B2GP-PLYP-D3(BJ)//ωB97X-D3(BJ) run on ZrCl3(OH2)⁻ formation by electron attachment to gas-phase ZrCl4(OH2) with loss of a neutral chlorine atom (remark: not checked against measurements; a ground state's spin is unsure) finished: thermochemical reaction threshold ΔE(0 K) = 3.76 eV
ωB97M-V//ωB97X-D3(BJ) run on the gas-phase dissociative electron attachment e⁻ + Me2S → CH3SCH2⁻ (rearranged) + H, parent molecule: dimethyl sulfide (remark: not checked against measurements) finished: thermochemical reaction threshold ΔE(0 K) = 1.71 eV
ωB97M-V//ωB97X-D3(BJ) run on gas-phase electron-impact dissociative ionization e + SiF(NCO) → Si(NCO)⁺ + F + 2e (remark: not checked against measurements) finished: thermochemical reaction threshold ΔE(0 K) = 13.12 eV
r2SCAN-D4//ωB97X-D3(BJ) run on gas-phase electron-impact dissociative ionization e + WOCl4(AsH3) → WCl4(AsH3)⁺ + O + 2e (remark: not checked against measurements) finished: thermochemical reaction threshold ΔE(0 K) = 13.64 eV
CCSD(T)//ωB97X-D3(BJ) run on ionizing collision of an electron with a free SF2 molecule producing SF + F⁺ + 2e (remark: not checked against measurements) finished: thermochemical reaction threshold ΔE(0 K) = 21.11 eV
PBE0-D3(BJ)//ωB97X-D3(BJ) run on gas-phase ion-pair formation e⁻ + Ti(CH2SiMe3)Cl3 → TiCl3⁻ + CH2SiMe3⁺ (rearranged) + e⁻ (remark: not checked against measurements) finished: thermochemical reaction threshold ΔE(0 K) = 6.70 eV
r2SCAN-D4//ωB97X-D3(BJ) run on gas-phase reaction e + TiF2(NH3) → NH3⁺ + TiF2 + 2e (remark: not checked against measurements) finished: thermochemical reaction threshold ΔE(0 K) = 11.11 eV
r2SCAN-D4//ωB97X-D3(BJ) run on gas-phase electron-impact dissociative ionization e + GaH(NH2) → Ga(NH2)⁺ + H + 2e (remark: not checked against measurements) finished: thermochemical reaction threshold ΔE(0 K) = 9.97 eV